{"compound": "Si diffusion along the (21-31) twin boundary in hcp Ru", "method": "r2SCAN", "remark": "this method missed its lab check", "energy of the substitutional Si above the most stable state of Si there [eV]": 0.00, "energy of the pair of substitutional Si and a vacancy on Ru sites above the most stable state of Si there [eV]": 1.41, "energy of the Si interstitial or interstitialcy above the most stable state of Si there [eV]": 0.41}